Computed values

Crystal; Symmetry; Method; Result
AuCsO2; #47; r²SCAN; heat of formation -0.8 eV atom⁻¹
AlInSb2; #115; the RPA on formation and cohesion (on PBE's orbitals); "E_f (RPA) -0.21 eV atom⁻¹; atomisation energy per atom within the random phase approximation (RPA) 2.99 eV atom⁻¹"
ThCr2Si2-type Co2LaP2; -; GGA-PBE; heat of formation -1.0 eV atom⁻¹
Tl2SeCl4; #123; DD-RSH-CAM with spin-orbit coupling; calculated DD-RSH-CAM minimum direct gap minus fundamental gap 0.09 eV
LaFe2AsF4; C2; r²SCAN+U; net spin moment 0.0 μ_B/atom
GdCrO3; Cmcm; r²SCAN+U; net spin moment 0.8 μ_B/atom
1T-Lu2CCl2; #164; r²SCAN; net spin moment 0.0 μ_B/atom
Al4GdC4; #164; r²SCAN; "shear modulus 96 GPa; E 241 GPa"